{"compound": "C18H8N4O2", "space_group": "C2/m", "method": "HSE06+D3(BJ)", "calculated band gap [eV]": 2.85}
{"compound": "NaBi2TaO6", "space_group": "R3", "system": "R3 order with 50% unlike pairs", "method": "DFT-PBEsol", "volume [Å³ per atom]": 14.2}
{"compound": "La3Ru2Sn3", "space_group": "C2/m", "method": "MS-B86bl", "energy of formation [eV per atom]": -0.65}
{"compound": "LiUO3", "space_group": "R-3c", "method": "DFT-PBEsol", "lowest optical phonon at the zone centre (negative if imaginary) [cm⁻¹]": -70.90}
{"compound": "monoclinic fergusonite lutetium niobate", "method": "GAM", "calculated smallest direct gap [eV]": 3.790}
{"compound": "BrClP2Zn4", "space_group": "I-4, #82", "method": "vdW-DF2", "remark": "doubtful: it includes the strain energy of another functional's geometry", "energy of formation [eV per atom]": -0.66}
{"compound": "MnRh5", "space_group": "P4/mmm, #123", "method": "PBEsol+DMFT", "largest lasting moment of a d shell in the paramagnet [μB]": 2.552, "largest instantaneous moment of a d shell [μB]": 3.054}
{"compound": "HgMgS2", "space_group": "Pmc2_1, #26", "method": "DFT (LDA)", "remark": "doubtful: it includes the strain energy of another functional's geometry", "energy of formation [eV per atom]": -0.86}
{"compound": "C14H4S12", "space_group": "P-1, #2", "system": "(010) in-plane biaxial strain of -1.2%", "method": "HSE06+D3(BJ)", "calculated smallest direct gap [eV]": 1.935}
{"compound": "1T-tantalum disulfide", "method": "LDA+SOC", "density of states within about 0.2 eV of the Fermi level [states/eV per atom]": 0.540, "mean Fermi velocity [10⁵ m/s]": 4.942}
{"compound": "SbScTe", "space_group": "P4/nmm, #129", "method": "DFT-PBEsol", "volume [Å³ per atom]": 24.5}
{"compound": "NiV", "space_group": "Pm-3m, #221", "method": "PBEsol+SOC", "density of states within about 0.2 eV of the Fermi level [states/eV per atom]": 1.717, "largest spin moment on one atom [μB]": 0.816, "largest orbital moment on one atom, in size [μB]": 0.016}
{"compound": "TaAg", "space_group": "P4/mmm", "method": "hybrid DFT (HSE06)", "energy of formation [eV per atom]": 0.45}
{"compound": "In2Ge", "space_group": "Fm-3m", "method": "vdW-DF-cx", "energy of formation [eV per atom]": 0.11}
{"compound": "Al5AsGaP5", "space_group": "P1, #1", "method": "PET-OMAD-S+D3(BJ) (machine-learned potential)", "energy of formation [eV per atom]": -0.46}
{"compound": "Au3Bi2KRb2", "space_group": "R-3m, #166", "method": "hybrid DFT (HSE06)", "volume [Å³ per atom]": 34.8}
{"compound": "AsBiPbRb2Sn", "space_group": "P3m1, #156", "system": "P3m1 chemical order, 50% hetero-pairs", "method": "DFT (r2SCAN)", "energy of formation [eV per atom]": -0.39}
{"compound": "In2TeSe", "space_group": "P63mc", "method": "PET-MAD-S 1.6+D3(BJ) (machine-learned potential)", "elastic constant C44 [GPa]": 8.36, "Poisson's ratio (Hill average)": 0.276}
{"compound": "trinickel silicide", "space_group": "Fm-3m, #225", "method": "TASK", "density of states within about 0.2 eV of the Fermi level [states/eV per atom]": 0.599, "mean Fermi velocity [10⁵ m/s]": 5.021}
{"compound": "NiPtZr2", "space_group": "P2_1/m, #11", "method": "DFT (r2SCAN)", "energy of formation [eV per atom]": -0.85}
{"compound": "Co2Pd6Ni", "space_group": "Fmmm", "method": "PET-OMat-S (machine-learned potential)", "volume [Å³ per atom]": 13.9}
{"compound": "Pd3Pt2Si4", "space_group": "P3m1, #156", "method": "PET-OMat-S (machine-learned potential)", "elastic constant C44 [GPa]": 36.62, "Poisson's ratio (Hill average)": 0.419, "longitudinal speed of sound in a polycrystal [km/s]": 4.053, "transverse speed of sound in a polycrystal [km/s]": 1.513, "elastic Debye temperature [K]": 201.2}
{"compound": "CaLaNi2Si4", "space_group": "Amm2, #38", "method": "r2SCAN+rVV10", "volume [Å³ per atom]": 17.2}
{"compound": "CuNi3Rh6Ru6", "space_group": "Fmm2, #42", "method": "r2SCAN+rVV10", "volume [Å³ per atom]": 12.8}